DFT results

| compound | symmetry | system | method | number of unpaired electrons per defect of charge +1 | number of unpaired electrons per defect of charge 0 | number of unpaired electrons per defect of charge -1 |
|---|---|---|---|---|---|---|
| Ga4AsP3 | P-43m | interstitial P | r2SCAN with HSE06 band edges | 0.00 | 1 | 0.00 |